Calculated properties

At the RPBE ΔSCF on r²SCAN+rVV10 geometries level, an Ir atom (bonded to 9 C) of gaseous (1,3-cyclohexadiene)(methylcyclopentadienyl)iridium (Ir(MeCp)(chd)) (isolated molecule) (remark: its lab check passed, but lacked some of these elements; less sure for a transition metal in a compound) shows a core-level Ir 4f7/2 binding-energy shift (relative to Ir bonded to 6 O in gaseous Ir(acac)3) of -0.54 eV.